CH3C(CH)OH on Si-terminated NiSi2(111) by rev-vdW-DF2 → net Bader charge on the adsorbate -0.68 e, work function change on adsorption (one adsorbate per 1.15 nm²) -0.24 eV, highest harmonic wavenumber of the adsorbate 3327 cm-1
dimethylaluminum chloride on clean Re(0001), coverage 0.95 per nm², intact by r2SCAN+rVV10 (remark: at best metastable, as a reacted form is lower in r2SCAN+rVV10) → net Bader charge on the adsorbate 0.21 e, work function change on adsorption -0.42 eV
tricarbonyl(2,3-dimethylbutadiene)ruthenium adsorbed on α-cristobalite SiO2(101) with 2.4 OSiMe3 and 2.4 OH per nm², coverage 0.61 per nm², intact by r2SCAN+rVV10 (remark: distant slab atoms move, so it may depend on the cell's size; one of several forms of this termination) → net Bader charge on the adsorbate -0.01 e, vacuum level shift on adsorption -0.14 eV
Al(N(CH3)2)2 adsorbed on Al-terminated θ-CuAl2(001) precovered with 13.7 O per nm², 1.46 nm² cell by rev-vdW-DF2 (remark: the surface itself rearranges; the layer rearranges into a higher form than its reference, and a lower one may exist; the layer has a lower arrangement that the search missed; may include a further rebuilding of the surface) → net Bader charge on the adsorbate 0.87 e, work function change on adsorption -0.30 eV, highest harmonic wavenumber of the adsorbate 3028 cm-1
atomic H adsorbed on Ru(0001) precovered with 10.1 O per nm², 1.59 nm² cell by rev-vdW-DF2 → net Bader charge on the adsorbate -0.18 e, work function change on adsorption -0.06 eV, highest harmonic wavenumber of the adsorbate 1231 cm-1
Ni(acac) adsorbed on Ni/Si-terminated NiSi(111), acac: acetylacetonate by rev-vdW-DF2 → net Bader charge on the adsorbate -2.05 e, work function change on adsorption (one adsorbate per 1.16 nm²) -0.48 eV, highest harmonic wavenumber of the adsorbate 3063 cm-1
CH2C(O)CHC(CH)O adsorbed on Rh(111) by rev-vdW-DF2 → net Bader charge on the adsorbate -0.72 e, work function change on adsorption (one adsorbate per 1.01 nm²) 0.37 eV, highest harmonic wavenumber of the adsorbate 3086 cm-1
Zr(NMe2)4 adsorbed on bare Ge(100), with buckled dimers (p(2×2)), coverage 0.78 per nm², intact by r2SCAN+rVV10 → net Bader charge on the adsorbate 0.14 e, vacuum level shift on adsorption -1.33 eV